Calculated properties

La2SiO (R-3m) | DFT (r2SCAN) | magnetic moment 0.00 μB/atom
HfNbAl2 (I4/mmm) | DFT (r2SCAN) | magnetic moment 0.00 μB/atom
Cs2NaInBi2 (Ibam) | r2SCAN+rVV10 | magnetic moment 0.00 μB/atom
Cs2MgHfS4 (Fddd) | r2SCAN+rVV10 | magnetic moment 0.00 μB/atom
Pr3Sm2Ge3 (I4cm) | DFT (r2SCAN) (remark: 4f moments left out; the magnetic order is undecided) | magnetic moment 0.31 μB/atom
Ni7Ge3 (Cmmm) | DFT (r2SCAN) | magnetic moment 0.00 μB/atom
TlTaS2 (P63/mmc) | r2SCAN+rVV10 | magnetic moment 0.00 μB/atom
Sc4Ge2AsSe (R-3m) | DFT (r2SCAN) | magnetic moment 0.00 μB/atom